We ran HSE06 on Ru<sub>2</sub>Ge [P-62m, No. 189] (remark: without LO-TO splitting) and found that its highest-frequency Γ mode without LO–TO splitting is 342 cm⁻¹. When Sc<sub>2</sub>N<sub>3</sub> [P-3m1, No. 164] (on the lattice of U2N3) is calculated with PET-OMat-S (machine-learned potential) (remark: without LO-TO splitting), the highest-frequency Γ mode without LO–TO splitting is 427 cm⁻¹. When Cu<sub>4</sub>AgTa [F-43m, No. 216] is calculated with PBEsol (remark: without LO-TO splitting), the highest-frequency Γ mode without LO–TO splitting is 373 cm⁻¹. We ran PET-OMat-S (machine-learned potential) on Co<sub>5</sub>Rh [P-62m, No. 189] (remark: without LO-TO splitting) and found that its highest-frequency Γ mode without LO–TO splitting is 255 cm⁻¹.